Simulation summary

| Formula | Case | Functional | Remark | Reaction enthalpy at 298 K [eV] |
|---|---|---|---|---|
| reaction Ru(Me-amd)2(CO)2(g) + 2 H2O(g) → Ru(s) + 2 CH3NC(CH3)NCH2(g) + 2 CO2(g) + 3 H2(g) | Me-amd: N,N'-dimethylacetamidinate | ωB97M(2) with measured sublimation enthalpies | the same calculation in ωB97M-V missed its lab check | 3.03 |
| reaction Rh(acac)3(g) + Al(CH3)3(g) → RhAl(s) + 6 C2H4(g) + 6 CO(g) + 3 H2(g) | acac: acetylacetonate | ωB97M-V with measured sublimation enthalpies and rev-vdW-DF2's formation energy of the solid | this method missed its lab check | 6.30 |
| reaction Rh(EtCp)(CO)2(g) → Rh(s) + 19/20 cyclo[C(CHCH3)CHCHCHCH](g) + 2 CO(g) + 7/20 CH4(g) | - | ωB97M-V with measured sublimation enthalpies | this method missed its lab check | 1.06 |
| reaction Co(CH2CHCH2)(CO)3(g) + SiH3Cl(g) → CoSi(s) + 1/2 C2H4(g) + C2H2(g) + 3 CO(g) + 3/2 H2(g) + HCl(g) | - | ωB97M-V with measured sublimation enthalpies and rev-vdW-DF2's formation energy of the solid | this method missed its lab check | 1.53 |
| reaction Mo(CH2CHCH2)Cp(CO)2(g) + 3 chd(g) → Mo(s) + 3 C6H6(g) + 8/3 CH3CHCH2(g) + 2 CO(g) | chd: 1,3-cyclohexadiene | ωB97M-V with measured sublimation enthalpies | this method missed its lab check | -1.58 |
| reaction 5/2 [AlCl3]2(g) + TiF4(g) + 13/2 H2(g) → Al3Ti(s) + 2 AlClF2(g) + 13 HCl(g) | - | ωB97M(2) with measured sublimation enthalpies and rev-vdW-DF2's formation energy of the solid | the same calculation in ωB97M-V missed its lab check | 15.19 |
| the reaction Ni(CH2CHCH2)2(g) + 2 SiH3CH3(g) → NiSi2(s) + 2 CH3CHCH2(g) + H2(g) + 2 CH4(g) | - | CCSD(T) with measured sublimation enthalpies and rev-vdW-DF2's formation energy of the solid | - | -3.40 |
| the reaction 3 Ir(acac)(CO)2(g) + 5 SiH3CH3(g) → Ir3Si5(s) + 3 CH3C(O)CHCCH2(g) + C2H4(g) + 9 CO(g) + 29/2 H2(g) | acac: acetylacetonate | ωB97M(2) with measured sublimation enthalpies and rev-vdW-DF2's formation energy of the solid | the same calculation in ωB97M-V missed its lab check | 11.08 |
| the reaction IrCl(CO)3(g) + 1/2 chd(g) → Ir(s) + 1/2 C6H6(g) + 3 CO(g) + HCl(g) | chd: 1,3-cyclohexadiene | CCSD(T) with measured sublimation enthalpies | - | 1.18 |
| reaction 2 Ir(CH2CHCH2)(CO)3(g) + 11 AlH3(N(CH3)3)(g) → Ir2Al9(s) + 2 AlH2(CH2CHCH2)(g) + 11 N(CH3)3(g) + 6 CO(g) + 29/2 H2(g) | - | CCSD(T) with measured sublimation enthalpies and rev-vdW-DF2's formation energy of the solid | - | -0.34 |
| reaction NbH3Cp2(g) + 4 SiH4(g) → NbSi2(s) + 2 cyclo[CH(SiH3)CHCHCHCH](g) + 13/2 H2(g) | - | CCSD(T) with measured sublimation enthalpies and rev-vdW-DF2's formation energy of the solid | - | -1.09 |
| reaction 2 Rh(CH2CHCH2)(CO)2(g) + 9 AlH(CH3)2(g) → Rh2Al9(s) + 3 C2H2(g) + 4 CO(g) + 2 H2(g) + 9 CH3(g) + 9 CH4(g) | - | ωB97M(2) with measured sublimation enthalpies and rev-vdW-DF2's formation energy of the solid | the same calculation in ωB97M-V missed its lab check | 8.77 |
| reaction Ti(N(CH3)2)3Cp(g) + 2 SiH4(g) → TiSi2(s) + 3 CH3NCH2(g) + 5/2 C2H4(g) + 3 H2(g) | - | CCSD(T) with measured sublimation enthalpies and rev-vdW-DF2's formation energy of the solid | - | 3.22 |
| reaction 1/2 [CoCl2]2(g) + H2(g) → Co(s) + 2 HCl(g) | - | ωB97M(2) with measured sublimation enthalpies | the same calculation in ωB97M-V missed its lab check | -0.16 |
| reaction CoCp(CO)2(g) + 2 SiH3N(CH3)2(g) → CoSi2(s) + 2 CH3NCH2(g) + 5/2 C2H2(g) + 2 CO(g) + 4 H2(g) | - | ωB97M(2) with measured sublimation enthalpies and rev-vdW-DF2's formation energy of the solid | the same calculation in ωB97M-V missed its lab check | 8.69 |
| reaction 3 Al(CH3CH(CH2)CH3)3(g) + Cu(P(CH3)3)(acac)(g) → CuAl2(s) + Al(CH3CH(CH2)CH3)2(acac)(g) + 7 CH3C(CH2)CH3(g) + P(CH3)3(g) + 7/2 H2(g) | acac: acetylacetonate | ωB97M-V with measured sublimation enthalpies and rev-vdW-DF2's formation energy of the solid | this method missed its lab check | 1.96 |
| reaction 6 Pt(CH2CHCH2)2(g) + 5 SiH3N(CH3)2(g) → Pt6Si5(s) + 12 CH3CHCH2(g) + 4 HN(CH3)2(g) + CH3NCH2(g) | - | ωB97M-V with measured sublimation enthalpies and rev-vdW-DF2's formation energy of the solid | this method missed its lab check | -19.15 |
| reaction Ni(dmap)2(g) + SiHCl3(g) + H2(g) → NiSi(s) + CH3N(CH3)CH2C(CH3)O(g) + CH3CHCH2(g) + CH3NCH2(g) + 3 HCl(g) + H2O(g) | dmap: 1-dimethylamino-2-propoxide | ωB97M-V with measured sublimation enthalpies and rev-vdW-DF2's formation energy of the solid | this method missed its lab check | 2.39 |
| Pt(CH2CHCH2)2(g) + 1/3 Si3H8(g) → PtSi(s) + 2 CH3CHCH2(g) + 1/3 H2(g) | - | ωB97M-V with measured sublimation enthalpies and rev-vdW-DF2's formation energy of the solid | this method missed its lab check | -3.88 |
| reaction [NiCl2]2(g) + 8 SiHCl3(g) → Ni2Si(s) + 7 SiCl4(g) + 4 H2(g) | - | ωB97M(2) with measured sublimation enthalpies and rev-vdW-DF2's formation energy of the solid | the same calculation in ωB97M-V missed its lab check | -5.40 |
| reaction of gaseous MoO2Cl2 with 5 SiH2Cl2(g) to give solid MoSi2, 3 SiCl2(g), 6 HCl(g) and 2 H2O(g) | - | ωB97M-V with measured sublimation enthalpies and rev-vdW-DF2's formation energy of the solid | this method missed its lab check | 4.64 |
| reaction 2 Co(iPr-dad)2(g) + SiCl4(g) → Co2Si(s) + 4 CH3CN(g) + 2 C2H4(g) + 10 C2H2(g) + 4 H2(g) + 4 HCl(g) + 4 NH3(g) | iPr-dad: 1,4-diisopropyl-1,4-diazabutadiene | ωB97M(2) with measured sublimation enthalpies and rev-vdW-DF2's formation energy of the solid | the same calculation in ωB97M-V missed its lab check | 28.80 |
| reaction 3 RhCl(PF3)2(g) + 11/2 SiH3N(CH3)2(g) → Rh3Si4(s) + 6 PF3(g) + 11/2 CH3NCH2(g) + 3/2 SiCl2(g) + 11 H2(g) | - | ωB97M-V with measured sublimation enthalpies and rev-vdW-DF2's formation energy of the solid | this method missed its lab check | 0.21 |
| reaction Sc(MeCp)3(g) + 3 AlH3(N(CH3)3)(g) → Al3Sc(s) + 3 cyclo[C(CH2)CHCHCHCH](g) + 3 N(CH3)3(g) + 6 H2(g) | - | ωB97M-V with measured sublimation enthalpies and rev-vdW-DF2's formation energy of the solid | this method missed its lab check | 5.87 |